{"compound": "(3 1 -1) Ag3BiSe4 surface", "space_group": "#12", "method": "r2SCAN+rVV10", "work function [eV]": 4.95}
{"compound": "Ti6As2O", "space_group": "C2/m", "method": "DFT (r2SCAN)", "density ρ [g/cm³]": 5.73, "energy relative to competing phases [meV atom⁻¹]": 43, "cohesive energy (E_coh) [eV/atom]": 5.31, "N(E_F) [per eV per atom]": 0.64}
{"compound": "PdAl31O48", "space_group": "#146", "method": "DFT (r2SCAN)", "computed E_gap [eV]": 0.77}
{"compound": "Ag3AsSe4", "space_group": "I-42m", "system": "temperature: 300, bands: hse06, doping: 20", "method": "Boltzmann transport at a constant relaxation time (r2SCAN's bands fitted to HSE06's, with spin-orbit coupling)", "Seebeck coefficient at 300 K and an electron concentration of 10²⁰ cm⁻³ in the constant relaxation time approximation [uV/K]": -45, "electron conductivity effective mass m*_c (n = 10²⁰ cm⁻³, T = 300 K) [m₀]": 0.29, "n-type Fermi surface complexity factor N_v*K* at 10²⁰ cm⁻³ and 300 K": 1.2, "n-type PF_max (300 K, τ = 10 fs) [μW/(cm K²)]": 1.1, "maximum n-type power factor along the best axis at 300 K (τ = 10 fs) [μW/(cm K²)]": 1.2, "n-type power factor anisotropy at 300 K (best-axis peak over worst-axis value at the same doping)": 1.0}
{"compound": "perovskite Ti3AlN", "system": "compare: structure", "method": "PBEsol against the same structure relaxed again", "PBEsol energy relative to the lower-energy structure in its trial report [meV atom⁻¹]": 32}
{"compound": "K3NdAs2S8", "space_group": "#15", "method": "r2SCAN+rVV10", "density ρ [g/cm³]": 2.91, "energy relative to competing phases [meV atom⁻¹]": -7}
{"compound": "(1 0 -2) Ag8GaAl2 surface", "space_group": "#11", "method": "DFT (r2SCAN)", "work function [eV]": 4.44}
{"compound": "Ba2CuZn", "space_group": "#38", "method": "DFT (r2SCAN)", "total magnetic moment per atom [μB per atom]": 0.07}
{"compound": "(2 0 -1) Hf3Pd4As4 surface", "space_group": "#6", "method": "DFT (r2SCAN)", "surface energy per unit area [J/m2]": 1.33}
{"compound": "Ti16Ni8P12O", "space_group": "Amm2", "system": "no spin", "method": "DFT (r2SCAN)", "volume [Å³/atom]": 13.0}
{"compound": "Ba3Ir2O7", "space_group": "#139", "method": "DFT (r2SCAN)", "E_form [eV/atom]": -1.97}
{"compound": "(1 0 1) CaAu2Si surface", "space_group": "#62", "method": "DFT (r2SCAN)", "surface energy per unit area [J/m2]": 0.85}
{"compound": "Mg7HgCd16S24", "space_group": "Pm", "method": "r2SCANh", "bandgap calculated with spin–orbit coupling (SOC) [eV]": 2.74, "density ρ [g/cm³]": 4.15, "energy relative to competing phases [meV atom⁻¹]": 9}
{"compound": "Sr16RuSi7O32", "space_group": "#1", "method": "r2SCAN0", "density ρ [g/cm³]": 4.70, "energy relative to competing phases [meV atom⁻¹]": 34}
{"compound": "Hf3Zr5N8", "space_group": "R-3m", "system": "(01-12) surface", "method": "DFT (r2SCAN)", "F adsorption energy (r2SCAN) [eV]": -2.605}
{"compound": "AlB2-type niobium diboride", "method": "r2SCAN+rVV10", "density ρ [g/cm³]": 6.89, "energy relative to competing phases [meV atom⁻¹]": -3, "cohesive energy (E_coh) [eV/atom]": 7.23, "N(E_F) [per eV per atom]": 0.33, "lab value": "density = 6.97 g/cm³ (hexagonal), cohesive energy = 6.943 eV per atom (derived from formation enthalpy at 298 K)"}